DFT results

Formula & Case & Functional & Mean in-plane Young's modulus of the sheet [N/m] \\
\hline
InCl & sheet & PBE & 11.01 \\